DFT (LDA) predicts that CuCoSr2 [R3m, #160] has an average DOS within approximately ±0.2 eV of the Fermi level of 0.751 states/eV per atom, a ⟨vF⟩ of 2.205 10⁵ m/s and a maximum local spin moment of 0.000 μ_B.
DFT-PBEsol gives ordered Zr0.5Hf0.5Ru [P4/mmm, #123] a softest optical mode frequency at q = 0 (negative if unstable) of 100.7 cm⁻¹, a ρph(300 K) in the ab plane of 6.398 uOhm cm, a phonon contribution to the c-axis resistivity at 300 K of 6.661 uOhm cm, an electron-phonon mass enhancement parameter λ of 0.149 and an electronic MFP λe (T = 300 K) of 36.20 nm.
DFT-PBEsol predicts that ZnIrSr2 [Amm2, #38] has an average DOS within approximately ±0.2 eV of the Fermi level of 0.482 states/eV per atom, a ⟨vF⟩ of 4.231 10⁵ m/s, a shear modulus (VRH average) of 21.29 GPa, an E_VRH of 54.29 GPa, an intraband plasma frequency ωp (isotropic average) of 3.316 eV and a mean ρ0 × λ over crystal directions of 23.24 10⁻¹⁶ Ω m².
DFT (r2SCAN) gives Cs3RbPd2Te2Se2 [P1] (remark: doubtful: the k-mesh, or the interpolation on it, may be too coarse) a relative permittivity εr (electronic contribution, averaged over directions) of 6.252.
DFT-PBEsol predicts that chalcopyrite CdSiAs2 ((100)-plane biaxial strain: -1%) has an energy relative to the unstrained structure of 1.407 meV per atom and a mean biaxial stress (tension positive) of -0.962 GPa.
optB88-vdW predicts that AgHf2 [I4/mmm, #139] has a calculated band-gap energy of 0.00 eV.
DFT (r2SCAN) gives GeC3 [Imm2, #44] a C–neighbour distance averaged over the 4 closest atoms of 1.728 Å.
DFT (r2SCAN) predicts that InAu2 [I4/mmm, #139] has a C13 of 96.55 GPa, a C33 of 238.9 GPa, a C44 of 16.61 GPa, a νH of 0.438, a longitudinal wave speed cL in a polycrystal of 2.845 km s⁻¹ and a polycrystalline transverse sound velocity of 0.944 km s⁻¹.